Calculated properties

Q: What does TPSS give for Cr4VN5 (R-3m) (remark: doubtful)?
A: The near-Fermi-level density of states (DOS, window half-width ≈ 0.2 eV) is 0.716 states/eV per atom, the near-E_F spin polarization is 36.01 % and the maximum site-projected spin moment is 2.436 Bohr magnetons.

Task: estimate the DFT-PBE result for ZrTiVSi3 (Amm2) (shear strain of +0.75% between the [001] and [010] directions).
Answer: near-Fermi-level density of states (DOS, window half-width ≈ 0.2 eV) 0.475 states/eV per atom

Q: What does DFT-PBE give for Cu2Mn2AsBi (P4mm)?
A: The near-Fermi-level density of states (DOS, window half-width ≈ 0.2 eV) is 0.560 states/eV per atom, the near-E_F spin polarization is -35.32 % and the maximum site-projected spin moment is 3.657 Bohr magnetons.

Q: What does SCAN give for FeCdSb2S2 (Pm)?
A: The near-Fermi-level density of states (DOS, window half-width ≈ 0.2 eV) is 0.577 states/eV per atom.

Task: estimate the WC result for RuMo2Si6 (P-3m1) (at 6 GPa).
Answer: near-Fermi-level density of states (DOS, window half-width ≈ 0.2 eV) 0.532 states/eV per atom

Task: estimate the DFT-PBE result for InGa (C2/m).
Answer: near-Fermi-level density of states (DOS, window half-width ≈ 0.2 eV) 0.398 states/eV per atom and mean Fermi velocity ⟨v_F⟩ 13.77 10⁵ m/s

Task: estimate the DFT (LDA) result for HfZrSe4 (Cmmm) (at the lattice parameters of HfTiSe4).
Answer: near-Fermi-level density of states (DOS, window half-width ≈ 0.2 eV) 0.124 states/eV per atom

Q: What does AM05+U give for TiBiSc2O6 (R32) (under an applied pressure of 2 GPa) (remark: doubtful)?
A: The near-Fermi-level density of states (DOS, window half-width ≈ 0.2 eV) is 0.231 states/eV per atom and the near-E_F spin polarization is 31.35 %.

Q: What does LDA (VWN) give for Be2Ge (Fm-3m) (+0.75% biaxial strain in the (110) plane)?
A: The near-Fermi-level density of states (DOS, window half-width ≈ 0.2 eV) is 0.078 states/eV per atom.

Q: What does DFT-PBE give for ZrMoN2 (P-6m2) (under an applied pressure of 7.5 GPa)?
A: The near-Fermi-level density of states (DOS, window half-width ≈ 0.2 eV) is 0.545 states/eV per atom.

Q: What does DFT-PBE give for SnSi3Ge4 (P3m1) (+1% biaxial strain parallel to (11-20), zero out-of-plane strain)?
A: The near-Fermi-level density of states (DOS, window half-width ≈ 0.2 eV) is 0.028 states/eV per atom.

Task: estimate the DFT (r2SCAN) result for V3Mn3Sn2 (Amm2) (ε_biax = +1.6% in the (001) plane) (remark: doubtful).
Answer: near-Fermi-level density of states (DOS, window half-width ≈ 0.2 eV) 0.836 states/eV per atom, near-E_F spin polarization 27.37 % and maximum site-projected spin moment 2.740 Bohr magnetons